Simulation summary

Compound, Symmetry, System, Method, Remark, Surface energy [J/m²], experiment
C2NNbZr2, P-3m1, "(10-10) face, 11.2 Å film", GGA-PBEsol, -, 3.57, -
Ge2HfSi2Ti, F222, "(110) face, 8.6 Å film", GGA-PBEsol, -, 2.08, -
delafossite CuO2Rh, -, "(11-20) face, 7.7 Å film", GGA-PBEsol, -, 1.41, -
face-centered cubic Pd, -, "(001) face, 11.6 Å film", GGA-PBE, -, 1.52, "Pd (fcc, Fm-3m): mean surface energy = 2.1 J/m²"
CdGe2Li2Si, R3m, "(11-20) face, 4.3 Å film", GGA-PBE, -, 0.39, -
PdSi2Ti, P21/m, "(010) face, 3.5 Å film", LDA, doubtful: it includes the strain energy of another functional's geometry, 1.77, -
thortveitite-type In2O7Si2, -, "(110) face, 15.6 Å film", rVV10, doubtful: it includes the strain energy of another functional's geometry, 1.00, -
AuIn2Sb2, P2/c, "(001) face, 11.4 Å film", PBE+D3(BJ), doubtful: it includes the strain energy of another functional's geometry, 0.67, -